{"formula": "CrBr3 (chromium tribromide)", "case": "freestanding sheet", "xc": "SCAN", "net moment [μB per atom]": 0.75}
{"formula": "cubic Sr2FeSO6", "sg": "Fm-3m", "xc": "DFT-PBEsol", "net moment [μB per atom]": 0.41}
{"formula": "hexagonal MoReS2Se2", "sg": "P-6m2", "xc": "DFT (LDA)", "net moment [μB per atom]": 0.00}
{"formula": "tetragonal Ni-Al-Fe compound Ni2AlFe", "sg": "P4/mmm", "case": "in the unit cell of Ni2MnFe", "xc": "DFT-PBE", "net moment [μB per atom]": 0.83}
{"formula": "VSe2 (vanadium diselenide)", "case": "freestanding sheet", "xc": "hybrid DFT (HSE06)", "remark": "doubtful", "net moment [μB per atom]": 0.36}
{"formula": "orthorhombic Ti-Mn-Ga compound TiMnGa2", "sg": "Cmmm", "xc": "DFT-PBEsol", "net moment [μB per atom]": 0.55}
{"formula": "tetragonal Sr3Fe2O5Br2", "sg": "I4/mmm", "xc": "DFT (r2SCAN)", "net moment [μB per atom]": 0.77}
{"formula": "Fe3Co2Pd", "sg": "P4/mmm", "case": "on the lattice of Fe3Co2Ni", "xc": "optB88-vdW", "net moment [μB per atom]": 1.96}
{"formula": "double perovskite LiLa2RuO6", "case": "+1.5% biaxial strain parallel to (100)", "xc": "HSE06@PBE", "remark": "not the ground state", "net moment [μB per atom]": 0.30}
{"formula": "tetragonal lanthanum yttrium chromium oxide (LaYCr2O6)", "sg": "P4/mmm", "xc": "DFT (LDA)", "remark": "not the ground state", "net moment [μB per atom]": 0.60}
{"formula": "cubic Mn-Co-Ga compound MnCo2Ga", "sg": "Fm-3m", "case": "in the unit cell of MnCo2Sb", "lab value": "unstrained MnCo2Ga (L21, Fm-3m): saturation moment per atom 1.01 μB (spontaneous magnetisation at 4.2 or 5 K)", "xc": "DFT-PBEsol", "net moment [μB per atom]": 1.07}
{"formula": "monoclinic Mn2P2O7 (manganese pyrophosphate)", "sg": "C2/m", "case": "relaxed from C2", "xc": "DFT (r2SCAN)", "remark": "not the ground state", "net moment [μB per atom]": 0.91}
{"formula": "orthorhombic Co-Fe compound CoFe", "sg": "Cmmm", "lab value": "CoFe (ordered CsCl type, Pm-3m): saturation moment per atom 2.5 μB (298 K, atomically ordered, approximate value)", "xc": "AM05", "net moment [μB per atom]": 2.16}
{"formula": "rhombohedral magnesium iron oxide (MgFeO3)", "sg": "R-3", "xc": "DFT-PBEsol", "net moment [μB per atom]": 0.40}
{"formula": "tetragonal Na5CoSO2", "sg": "P4/mmm", "case": "-1.5% (001) biaxial strain, out-of-plane dimension fixed", "xc": "vdW-DF-cx", "net moment [μB per atom]": 0.22}
{"formula": "orthorhombic Ta-Mo-Ir-Co compound TaMoIrCo5", "sg": "Amm2", "case": "+1% biaxial strain parallel to (001)", "xc": "DFT-PBE", "net moment [μB per atom]": 0.24}
{"formula": "trigonal SbVS4", "sg": "P3m1", "xc": "DFT-PBEsol", "net moment [μB per atom]": 0.18}
{"formula": "Fe2NiCu", "sg": "Cm", "xc": "DFT (LDA)", "net moment [μB per atom]": 1.25}
{"formula": "monoclinic potassium lithium iron fluoride (K2LiFe3F12)", "sg": "C2/m", "xc": "PBE+U", "net moment [μB per atom]": 0.28}
{"formula": "orthorhombic Nd2CuO4 (neodymium cuprate)", "sg": "Fmmm", "xc": "DFT (r2SCAN)", "net moment [μB per atom]": 0.00}
{"formula": "tetragonal Fe-Co-Pt compound Fe4CoPt5", "sg": "P4/mmm", "xc": "AM05", "net moment [μB per atom]": 1.51}
{"formula": "rhombohedral ErTaP2Cl2", "sg": "R-3m", "case": "external pressure of 6 GPa", "xc": "HSE03", "net moment [μB per atom]": 0.42}
{"formula": "Co2PtRh", "sg": "Cmmm", "xc": "DFT-PBE", "net moment [μB per atom]": 1.20}
{"formula": "tetragonal barium manganese nickel oxide (Ba2MnNiO6)", "sg": "P4/mmm", "case": "-0.5% uniaxial strain parallel to [110]", "xc": "DFT-PBE", "net moment [μB per atom]": 0.41}